Calculated properties

Formula; Symmetry; System; Theory; Result
NiAs-type CrSb(10-10) surface; -; film thickness 7.0 Å; DFT-PBEsol; work function 4.8 eV
Cu1 Ni1 Ru2; R-3m; -; DFT-PBE; lowest optical phonon at the zone centre (negative if imaginary) 80.37 cm⁻¹
Al2 Nb1 Ru4 Ti1(11-20) surface; R-3m; film thickness 6.4 Å; SevenNet-l3i5 (machine-learned potential); surface energy 2.2 J/m2
Al1 Hg2 Pd1; Pm; -; MACE-MPA-0 (machine-learned potential); energy of formation -0.2 eV/atom